pristine anatase TiO2(101), C atom (bonded to 3 H and Al, and to Ti of the surface) of intact adsorbed AlMe3, coverage 0.86 per nm² by PBEsol ΔSCF on r2SCAN+rVV10 geometries (remark: not checked against measurements) -> core-level C 1s binding-energy shift (relative to C bonded to 3 H and Al in gaseous AlMe3) -0.87 eV
bare TiN(100), C atom (in C4H10Al; bonded to 2 H, C and Al; one of 2 alike) of the adsorbed product of the step AlEt3 → AlEt2* + Et*, coverage 0.86 per nm² by PBEsol ΔSCF on r2SCAN+rVV10 geometries (remark: not checked against measurements; the product may have lower forms) -> core-level C 1s binding-energy shift (relative to C bonded to 2 H, C and Al in gaseous AlEt3, after adding the adsorbate-free surface's work function) -2.18 eV
monoclinic zirconium(IV) oxide, pair made of a C-for-O substitution and a C-for-O substitution, charge 0, on the O site with 4 Zr at 2.15 to 2.27 Å and the O site with 3 Zr at 2.05 to 2.16 Å, atom: C with 1 C at 1.37 Å and 4 Zr at 2.16 to 2.52 Å, part of the defect by r2SCAN ΔSCF (remark: such values missed their lab check; less sure, as charge may have moved towards the hole) -> core-level C 1s binding-energy shift (relative to interstitial C at charge +4) -9.33 eV, final-state (screening) part of the C 1s shift (relative to interstitial C at charge +4) -1.30 eV
4H-carborundum, pair made of a Si antisite on the C site and a F interstitial, 4H polytype, charge +3, on the C site with 4 Si at 1.89 Å, atom: C with 5 Si at 1.89 to 2.06 Å, 4.4 Å from the defect by r2SCAN ΔSCF (remark: such values missed their lab check) -> core-level C 1s binding-energy shift (relative to the same site in the perfect crystal) 2.12 eV, core-level C 1s binding-energy shift (relative to the mean over C's sites in the perfect crystal) 2.14 eV, initial-state part of the C 1s shift (relative to the same site in the perfect crystal) 2.30 eV, final-state (screening) part of the C 1s shift (relative to the same site in the perfect crystal) -0.18 eV